Crystal  Space group  Case  Functional  Remark  Result
CoFeSb₄(1 1 0) slab  P2/m  11.2 Å thin film  DFT-PBEsol  -  density of states within about 0.2 eV of the Fermi level 0.684 states/eV per atom; spin polarisation near the Fermi level -9.54 %; largest spin moment on one atom 0.841 μB
Al₂GaIn₂As₅  C2  -  r2SCAN+rVV10  doubtful: it includes the strain energy of another functional's geometry  energy of formation -0.47 eV per atom